According to rev-vdW-DF2, the Si-terminated NiSi2(111) slab with one H atom substituted for Si in its uppermost atomic plane (H sits at the side of the vacancy, whose formation is included) (remark: metastable, as the impurity lies lower away from the site) has a perpendicular height of hydrogen measured from the outermost atoms of the clean surface of -0.29 angstrom, a displacement Δr of H from its nominal lattice site of 1.06 angstrom, a minimum H–Ni interatomic distance of 1.62 angstrom, a minimum H–Si interatomic distance of 1.73 angstrom, a net charge on hydrogen (Bader partitioning) of -0.35 e and a largest host-lattice atomic displacement u_max of 0.11 angstrom. At the HSE06 on r2SCAN geometries level, an O atom (bonded to 3 In; to 4 In without the defect; 1.87 Å from the defect) at an O vacancy (charge +2; the missing O was bonded to 2 In and 1 Ga; nearest metals In at 2.1 Å, In at 2.2 Å, Ga at 2.2 Å, In at 3.2 Å and In at 3.9 Å) in amorphous In-Ga-Zn oxide (In:Ga:Zn = 4:1:1) (remark: such values missed their lab check; a learned potential made the glass) shows a C_Q(¹⁷O) of 6.58 MHz. According to r2SCAN on HSE06 geometries, B on Si's site next to a vacancy of O in Si2N2O (space group Cmc21) (charge 0, spin 1/2, about C1 symmetry, nucleus: N with 3 Si at 1.72 to 1.74 Å, 1.74 Å from the atom with the most spin) (remark: in a test radical the isotropic part was over 25% off the all-electron value) has an isotropic ¹⁴N hfcc of 29.6 MHz and a ¹⁴N dipolar HFCC A_dip (A∥ = A_iso + 2A_dip) of 4.61 MHz. At the RPBE//rev-vdW-DF2 level, the dissociation of star-shaped C4* into CCC* and C* on Si-terminated NbSi2(10-12) (star-C4: three bare carbon atoms around a fourth) (remark: not checked against measurements; the surface itself rearranges) shows a surface reaction energy ΔE, each adsorbate in its own cell of 0.15 eV. According to B2GP-PLYP-D3(BJ)//ωB97X-D3(BJ), gaseous MoMeF3 (name: trifluoro(methyl)molybdenum) (remark: not checked against measurements) has a vertical ionisation energy (VIE) of 9.10 eV, an adiabatic ionization energy of 8.74 eV, an E(neutral) − E(anion) with both at the neutral equilibrium geometry of 0.16 eV, an EA_adiab of 1.29 eV and a VDE of the anion of 2.32 eV. At the detailed balance with unit sticking on r2SCAN+rVV10//rev-vdW-DF2 level, Co(CH2CHCH2)(CO)3 adsorbed on CoSi(100) exposing both Co and Si atoms (remark: the same calculation in rev-vdW-DF2 missed its lab check on binding energies; the energy of spin polarization is rev-vdW-DF2's; some starts fell apart, so it may be short-lived; the slab's lower magnetic state isn't used) shows a log10 k_des (s⁻¹) at 200 °C of -4.9, a log10 k_des (s⁻¹) at 300 °C of -0.6 and a log10 k_des (s⁻¹) at 400 °C of 2.3. According to BEEF-vdW on rev-vdW-DF2 geometries, an ordered monolayer of the phosphonic acid C10H6F17O3P (R-PO(OH)2 → RPO3* + H2, R = 1H,1H,2H,2H-perfluorodecyl) on adsorbate-free Ru(0001) surface (packing density 3.17 molecules/nm², 2 per supercell) (remark: not checked against measurements) has an energy of reaction per attached molecule starting from the unfunctionalised substrate and the gas (negative if downhill) of -2.30 eV and a work function of the surface without the monolayer of 5.24 eV. At the a mean-field microkinetic model on optB88-vdW//rev-vdW-DF2 (worse than guessing on published processes) level, thermal ALD of RuAl on Al-terminated RuAl(100) from Ru(dmbd)(CO)3, then Al(C2H5)3 (doses: 10 Pa for 2 s then 100 Pa for 10 s, with 5 s purges, dmbd: 2,3-dimethylbutadiene) (remark: this model missed its lab check; growth from the precursor alone may be false; the model has no sink for the precursor's carbon, so any that stays limits growth; unlimited, CVD-like growth from an endless supply of gas, off the film's composition, with solid Al2O3 favoured; the co-reactant alone keeps depositing its own metal) shows a net growth per cycle (GPC) of Al at 400 °C of 20000 atoms/nm² and a net growth per cycle (GPC) of Ru at 400 °C of 0.20 atoms/nm². According to one-shot HSE06 on r2SCAN+rVV10 orbitals and geometries, a free-standing (001) slab of polar orthorhombic (Pca21) HfO2 with 6 cation layers (polar axis: c, cell: 1x2 (52 Å²), adsorbates per cell: 2 each of OH⁻ (positive face) and H⁺ (negative face), dopants per cell: 2 Sc on Hf sites (middle layers), O vacancies per cell: 1) (remark: not checked against measurements; sensitive to the arrangement of H; the k-mesh can miss a band edge) has an IE (positive polar face) of 7.45 eV, an IE of the P⁻ face of 7.83 eV, an electron affinity (positive polarization face) of 1.97 eV, an electron affinity of the negative polar surface of 2.36 eV and a calculated bandgap (counting any surface states) of 5.48 eV. At the r2SCAN meta-GGA level, a Ni-for-Al substitution in w-aluminum nitride (total magnetic moment 2 μB for q = -1 and 1 μB for q = -2) (remark: this method missed its lab check) shows a (-/2-) CTL above the VBM of 4.17 eV and a (-/2-) CTL below the CBM of 0.73 eV. According to transition-state theory with Eckart tunneling on PW6B95-D3(BJ)//ωB97X-D3(BJ), the vapor-phase oxidative addition (OA) step RhCl(CO)2 + SiH2Cl2 → Rh(SiH2Cl)Cl2(CO)2 (remark: the same calculation in ωB97M-V missed its lab check on rates; overstated, as the saddle lies below the reactants; may be far slower at low pressure) has a log₁₀[k∞(100 °C)/(cm³ molec⁻¹ s⁻¹)] of -11.2, a log₁₀[k∞(200 °C)/(cm³ molec⁻¹ s⁻¹)] of -12.1, a log₁₀[k∞(300 °C)/(cm³ molec⁻¹ s⁻¹)] of -12.7 and a log₁₀[k∞(400 °C)/(cm³ molec⁻¹ s⁻¹)] of -13.1. According to RPBE//rev-vdW-DF2, the reaction CH3N(C)CH2CNCH3* → CH3N(C)CH2CNCH2* + H* on Ni(111) has a forward barrier Ea,fwd, referenced to the adsorbed reactant of 1.35 eV. At the B2GP-PLYP-D3(BJ)//ωB97X-D3(BJ) level, the gas-phase dissociative electron attachment e⁻ + MoCl4(NCMe) → MoCl4⁻ + MeCN (NCMe: acetonitrile) (remark: not checked against measurements) shows an Eth (thermochemical, 0 K) of -1.79 eV. According to RPBE//rev-vdW-DF2, the reaction CH* → C* + H* on Si-terminated MnP-type RhSi(011) (axes b < a < c) has a forward barrier Ea,fwd, referenced to the adsorbed reactant of 1.49 eV. According to HSE06 hybrid DFT, a N-for-O substitution in beta-gallia (space group C2/m) (charge-state-specific ground-state geometry) (remark: not checked against measurements) has a relaxation volume (charge state -1, electron reservoir at the VBM) of 3.8 Å3, a V_rel (q = -1, EF = CBM) of -3.6 Å3, a linear strain dependence of the formation energy under in-plane biaxial tension on (001), defect charge -1, Fermi level pinned at the valence band edge of -67 meV/% and a ∂E_form/∂ε for [100] uniaxial loading with free lateral relaxation, tensile strain positive, charge -1, Fermi energy at the VBM of -29 meV/%. According to RPBE//rev-vdW-DF2, SiH2 adsorbed on Si-terminated ZrSi2(021) (axes c < a < b) (remark: the same calculation in rev-vdW-DF2 missed its lab check) has a formation energy referenced to gas-phase SiH4 and H2 of -0.43 eV. According to r2SCAN ΔSCF on HSE06 geometries, a Si atom (bonded to 1 H at 1.46 Å and 3 O at 1.60 to 1.63 Å; 4.3 Å into the amorphous SiO2 from the interface) in a stack of SiO2/Si0.75Ge0.25(110) stack with the Si0.75Ge0.25 coherently strained to silicon (remark: atoms' shifts narrowly missed their lab check; one small model of the interface; the frozen core made Si's shifts 12% too large in test molecules; includes this model's interface dipole) has a Si 2p XPS peak shift toward higher binding energy from the average position inside the Si0.75Ge0.25 of 3.22 eV. At the r2SCAN on HSE06 geometries level, a C-for-O substitution in corundum (aluminium oxide) (charge +1, spin 1/2, about C1 symmetry, nucleus: Al with 5 O at 1.87 to 2.02 Å and 1 C at 1.94 Å, 1.94 Å from the atom with the most spin) (remark: this charge is never the stable one) shows a quadrupole coupling constant CQ(²⁷Al) of -12.3 MHz and an atomic spin population (Voronoi partitioning) of -0.003 electrons. According to r2SCAN meta-GGA, the Σ11 (332)[1-10] symmetric tilt grain boundary in CsCl-type IrAl has a minimum Al-Al distance of 2.93 angstrom, a nearest-neighbor Al-Ir distance (shortest) of 2.48 angstrom and a minimum Ir-Ir distance of 2.74 angstrom. According to r2SCAN+rVV10//rev-vdW-DF2, Si-terminated HfSi(210) (lattice constants b < c < a) with adsorbed HfI3 (remark: the same calculation in rev-vdW-DF2 missed its lab check) has a ΔE_ads (negative for stable adsorption) of -4.55 eV and a formation energy (reference species: Hf(s), HI(g), H2(g)) of -6.94 eV. According to DFT (PBEsol), the Si vacancy on Si-terminated W5Si3-type W5Si3(110) (lowest-energy surface reconstruction found within the (1×1) cell) (remark: the same calculation in r2SCAN missed its lab check on pure metals' adatoms) has an activation energy for migration along [001] of 2.98 eV, a diffusion activation energy Q = E_f + Em along [001], stoichiometric crystal at 300 °C of 4.70 eV, an activation energy for migration across [001] of 3.44 eV and an activation energy for diffusion perpendicular to [001] (formation + migration), stoichiometric crystal at 300 °C of 5.15 eV. At the rev-vdW-DF2 level, the reaction Mo((CH3)3CN)(N(CH3)2)2* → Mo(N(CH3)2)2* + (CH3)3CN* on Mo/N-terminated β-Mo2N(001) (remark: the program warned about an electronic state; the barrier may be too low, as DFT didn't follow the whole path) shows a Mo-N separation at the saddle point for the dissociating bond of 2.72 angstrom, an abs(ν_imag) at the TS, rigid slab of 87 cm⁻¹, a transition-state net Bader charge of the adsorbate of -1.01 e and a zero-point energy correction to the forward activation energy of 0.01 eV. According to r2SCAN+rVV10, a free-standing (111) slab of monoclinic (P21/c) HfO2 with 2 cation layers (4 H2O(ads) per side per cell, cell area 49 Å²) (remark: not checked against measurements) has an interlayer separation Δz between cation planes 1 and 2 (plane 1 at the surface, two-face average) of 2.819 angstrom. At the PBEsol on HSE06 geometries level, the model's 3 N atoms bonded to three Ga and one H in the GaN in a stack of HfO2-on-GaN heterostructure with (0001) substrate orientation (remark: atoms' shifts narrowly missed their lab check; one small model of the interface) shows a mean initial-state N 1s BE shift vs. the mean line inside the GaN of 0.11 eV, an initial-state N 1s XPS shift (minimum, referenced to the average peak position inside the GaN) of -0.20 eV and a maximum nitrogen 1s binding-energy shift neglecting final-state relaxation, relative to the GaN-interior mean of 0.31 eV.